{"formula": "NaSrBP2O8", "sg": "Cc", "xc": "r2SCAN, static, by perturbation theory", "zero-frequency NLO coefficient d for co-polarized fields, maximized over direction [pm/V]": 0.682, "static Kurtz–Perry coefficient d_KP [pm/V]": 0.48}